SiHCl3 + SiH4 → SiH3SiCl3 + H2 (silylation, gas phase) | transition-state theory with Eckart tunneling on ωB97M-V//ωB97X-D3(BJ) (remark: not checked against measurements) | log10(k_∞/k_coll) at 100 °C: -44.7 | log10(k_∞/k_coll) at 200 °C: -36.3 | log10(k_∞/k_coll) at 300 °C: -30.6 | log10(k_∞/k_coll) at 400 °C: -26.7
bare TiN(100), reaction Mo(NtBu)2(NMe2)2 → Mo(NtBu)2(NMe2)* + NMe2* (Mo(NtBu)2(NMe2)2 = bis(tert-butylimido)bis(dimethylamido)molybdenum) at a full inhibitor layer of aniline (bound by aniline → C6H6N* + ½ H2; 4.5 per nm²), 1.78 nm² cell, gas at 10 Pa | transition-state theory on optB88-vdW//r2SCAN+rVV10 (remark: not checked against measurements; from a constrained structure, not a true saddle; with estimated vibrations) | log10 of the reaction probability at 250 °C: -55.6
bare Mo(110) slab, reaction AcOH → C2H3O* + O* + H* (in which further bonds part too; AcOH = acetic acid), lateral cell area 1.12 nm², under 10 Pa of gas | transition-state theory on optB88-vdW//r2SCAN+rVV10 (remark: r2SCAN+rVV10 missed its lab check on sticking probabilities) | log10 of the reaction probability at 250 °C: 0.0
HfCl4 + Si2H6 → Hf(SiH3)Cl3 + SiH3Cl (silylation, gas phase) | transition-state theory with Eckart tunneling on ωB97M-V//ωB97X-D3(BJ) (remark: not checked against measurements) | log10(k_∞/k_coll) at 100 °C: -26.7 | log10(k_∞/k_coll) at 200 °C: -22.1 | log10(k_∞/k_coll) at 300 °C: -19.1 | log10(k_∞/k_coll) at 400 °C: -16.9
the gas-phase protolysis RuCp2 + HCl → RuCpCl + CpH | transition-state theory with Eckart tunneling on ωB97M-V//ωB97X-D3(BJ) (remark: this method missed its lab check on rates) | log10(k_∞/k_coll) at 100 °C: -25.4 | log10(k_∞/k_coll) at 200 °C: -20.7 | log10(k_∞/k_coll) at 300 °C: -17.6 | log10(k_∞/k_coll) at 400 °C: -15.4
addition channel of the gas-phase WO2Cl2 + HCl reaction leading to WO(OH)Cl3 | transition-state theory with Eckart tunneling on ωB97M-V//ωB97X-D3(BJ) (remark: not checked against measurements; part of the path wasn't followed, so the barrier may be higher; may be far slower at low pressure) | log10(k_∞/k_coll) at 100 °C: -9.4 | log10(k_∞/k_coll) at 200 °C: -8.4 | log10(k_∞/k_coll) at 300 °C: -7.6 | log10(k_∞/k_coll) at 400 °C: -7.1
Cu2O(100) slab with 5.6 bridge-bonded OH per nm² (native Cu oxide model), reaction O-H* + Hf(NEtMe)4 → O-Hf(NEtMe)3* + HNEtMe (Hf(NEtMe)4 = tetrakis(ethylmethylamido)hafnium), lateral cell area 1.43 nm², under 10 Pa of gas | transition-state theory on HSE06-D3(BJ)//r2SCAN+rVV10 (remark: r2SCAN+rVV10 missed its lab check on sticking probabilities; an upper limit; no saddle was found) | log10 of the reaction probability at 250 °C: 0.0
gas-phase ligand exchange Pt(CH3)2(cod) + SiH2Cl2 → Pt(CH3)(cod)Cl + SiH2ClCH3, cod: 1,5-cyclooctadiene | transition-state theory with Eckart tunneling on ωB97M-V//ωB97X-D3(BJ) (remark: not checked against measurements; part of the path wasn't followed, so the barrier may be higher) | log10(k_∞/k_coll) at 100 °C: -22.7 | log10(k_∞/k_coll) at 200 °C: -19.3 | log10(k_∞/k_coll) at 300 °C: -17.2 | log10(k_∞/k_coll) at 400 °C: -15.6
AlN(0001) with θ(NH2) = 0.75 and θ(NH3) = 0.25 per top-layer Al atom, reaction Ru(PhEt)(Et-chd) → Ru(PhEt)* + Et-chd (Ru(PhEt)(Et-chd) = (1-ethyl-1,4-cyclohexadiene)(ethylbenzene)ruthenium), lateral cell area 1.00 nm², under 10 Pa of gas | transition-state theory on optB88-vdW//r2SCAN+rVV10 (remark: r2SCAN+rVV10 missed its lab check on sticking probabilities; a lower path may exist; an upper limit; from a constrained structure, not a true saddle; the polar slab has an unscreened field; with estimated vibrations) | log10 of the reaction probability at 250 °C: -18.2
the gas-phase protolysis Ir(acac)(CO)2 + CH3OH → Ir(CH3O)(CO)2 + Hacac, Hacac: acetylacetone (enol), acac: acetylacetonate | transition-state theory with Eckart tunneling on ωB97M-V//ωB97X-D3(BJ) (remark: this method missed its lab check on rates; in ωB97M-V at 300 °C it's limited by the products' separation, so only an upper bound) | log10(k_∞/k_coll) at 100 °C: -18.9 | log10(k_∞/k_coll) at 200 °C: -14.5 | log10(k_∞/k_coll) at 300 °C: -11.9 | log10(k_∞/k_coll) at 400 °C: -10.6
exchange reaction MoOF4(g) + SiH2Cl2(g) → MoH(O)F3(g) + SiHCl2F(g) | transition-state theory with Eckart tunneling on ωB97M-V//ωB97X-D3(BJ) (remark: not checked against measurements) | log10(k_∞/k_coll) at 100 °C: -15.8 | log10(k_∞/k_coll) at 200 °C: -13.6 | log10(k_∞/k_coll) at 300 °C: -12.2 | log10(k_∞/k_coll) at 400 °C: -11.2
gas-phase reaction MoOF4 + Si(OH)3(Si(OH)3) → MoO(Si(OH)3)F3 + SiF(OH)3, second reactant: a molecular model of an oxygen vacancy, which is an Si-Si bond; surface modeled: silica | transition-state theory with Eckart tunneling on ωB97M-V//ωB97X-D3(BJ) (ωB97X-V for some structures) (remark: not checked against measurements; another of the model's groups binds in the highest saddle, which may lie too low) | log10(k_∞/k_coll) at 100 °C: -15.5 | log10(k_∞/k_coll) at 200 °C: -13.7 | log10(k_∞/k_coll) at 300 °C: -12.5 | log10(k_∞/k_coll) at 400 °C: -11.6
a-HfO2 slab with 6.7 surface OH per nm², reaction O-H* + ZrCl4 → O-ZrCl3* + HCl, lateral cell area 1.19 nm², under 10 Pa of gas | transition-state theory on HSE06-D3(BJ)//r2SCAN+rVV10 (remark: r2SCAN+rVV10 missed its lab check on sticking probabilities; one patch of a glass that a learned potential made; with estimated vibrations) | log10 of the reaction probability at 250 °C: 0.0
vapor-phase conversion of Si(CH3)3(N(CH3)2) to Si(CH2CH3)(CH3)2(N(CH3)2) through ligand exchange with Zn(C2H5)2 (coproduct Zn(C2H5)(CH3)) | transition-state theory with Eckart tunneling on ωB97M-V//ωB97X-D3(BJ) (remark: not checked against measurements) | log10(k_∞/k_coll) at 100 °C: -29.8 | log10(k_∞/k_coll) at 200 °C: -25.3 | log10(k_∞/k_coll) at 300 °C: -22.3 | log10(k_∞/k_coll) at 400 °C: -20.2
gas-phase reaction MoO2Br2 + cyclo[OSiH2OSiH2OSiH2OSiH2] → MoO2(OSiH2OSiH2OSiH2OSiH2Br)Br, second reactant: a molecular model of a siloxane ring of four Si; surface modeled: silica | transition-state theory with Eckart tunneling on ωB97M-V//ωB97X-D3(BJ) (remark: not checked against measurements) | log10(k_∞/k_coll) at 100 °C: -19.6 | log10(k_∞/k_coll) at 200 °C: -16.9 | log10(k_∞/k_coll) at 300 °C: -15.2 | log10(k_∞/k_coll) at 400 °C: -13.9
vapor-phase conversion of Pt(CH3)2 into Pt(C2H5)(CH3)2I via CH3CH2I oxidative addition | transition-state theory with Eckart tunneling on ωB97M-V//ωB97X-D3(BJ) (remark: this method missed its lab check on rates; overstated, as the saddle lies below the reactants; may be far slower at low pressure; backside and radical paths weren't searched) | log10(k_∞/k_coll) at 100 °C: -4.3 | log10(k_∞/k_coll) at 200 °C: -4.6 | log10(k_∞/k_coll) at 300 °C: -4.8 | log10(k_∞/k_coll) at 400 °C: -4.9
exchange reaction Si(OCH3)4(g) + Si2H6(g) → SiH(OCH3)3(g) + CH3OSiH2SiH3(g) | transition-state theory with Eckart tunneling on ωB97M-V//ωB97X-D3(BJ) (remark: not checked against measurements) | log10(k_∞/k_coll) at 100 °C: -21.7 | log10(k_∞/k_coll) at 200 °C: -18.3 | log10(k_∞/k_coll) at 300 °C: -16.2 | log10(k_∞/k_coll) at 400 °C: -14.6
gas-phase abstraction Ir(EtCp)(chd) + H → Ir(cyclo[CH2CHCHCHCHCH])(EtCp) + H2, chd: 1,3-cyclohexadiene | transition-state theory with Eckart tunneling on ωB97M-V//ωB97X-D3(BJ) (remark: not checked against measurements) | log10(k_∞/k_coll) at 100 °C: -4.7 | log10(k_∞/k_coll) at 200 °C: -4.3 | log10(k_∞/k_coll) at 300 °C: -3.9 | log10(k_∞/k_coll) at 400 °C: -3.7
protonolysis reaction SiHCl3(g) + CH3OH(g) → SiHCl2OCH3(g) + HCl(g) | transition-state theory with Eckart tunneling on ωB97M-V//ωB97X-D3(BJ) (remark: this method missed its lab check on rates) | log10(k_∞/k_coll) at 100 °C: -12.0 | log10(k_∞/k_coll) at 200 °C: -10.6 | log10(k_∞/k_coll) at 300 °C: -9.7 | log10(k_∞/k_coll) at 400 °C: -9.0
bare W(110) slab, reaction MoO2Cl2 → MoO2Cl* + Cl* at a full inhibitor layer of butanethiol (bound by BuSH → C4H9* + S* + ½ H2; 2.7 per nm²), less one molecule per cell,, lateral cell area 1.48 nm², under 10 Pa of gas | transition-state theory on rev-vdW-DF2//r2SCAN+rVV10 (remark: not checked against measurements; an upper limit; with estimated vibrations) | log10 of the reaction probability at 400 °C: 0.0
the gas-phase abstraction MoF5 + CH3 → MoF4 + CH3F | transition-state theory with Eckart tunneling on ωB97M-V//ωB97X-D3(BJ) (remark: not checked against measurements) | log10(k_∞/k_coll) at 100 °C: -8.7 | log10(k_∞/k_coll) at 200 °C: -7.6 | log10(k_∞/k_coll) at 300 °C: -6.9 | log10(k_∞/k_coll) at 400 °C: -6.3
the gas-phase silylation InCp + SiH4 → In(SiH3) + CpH | transition-state theory with Eckart tunneling on ωB97M-V//ωB97X-D3(BJ) (remark: not checked against measurements) | log10(k_∞/k_coll) at 100 °C: -31.8 | log10(k_∞/k_coll) at 200 °C: -25.8 | log10(k_∞/k_coll) at 300 °C: -21.8 | log10(k_∞/k_coll) at 400 °C: -18.9
protonolysis reaction BF3(g) + HCl(g) → BClF2(g) + HF(g) | transition-state theory with Eckart tunneling on ωB97M-V//ωB97X-D3(BJ) (remark: this method missed its lab check on rates) | log10(k_∞/k_coll) at 100 °C: -19.0 | log10(k_∞/k_coll) at 200 °C: -15.8 | log10(k_∞/k_coll) at 300 °C: -13.6 | log10(k_∞/k_coll) at 400 °C: -12.1
exchange reaction MoF6(g) + BH3(g) → MoHF5(g) + BH2F(g) | transition-state theory with Eckart tunneling on ωB97M-V//ωB97X-D3(BJ) (remark: not checked against measurements) | log10(k_∞/k_coll) at 100 °C: -6.8 | log10(k_∞/k_coll) at 200 °C: -6.1 | log10(k_∞/k_coll) at 300 °C: -5.6 | log10(k_∞/k_coll) at 400 °C: -5.2